A-type lanthanum(III) oxide, interstitial fluorine atom; r2SCAN; nearest-neighbour F–O distance, charge state -1 2.57 Å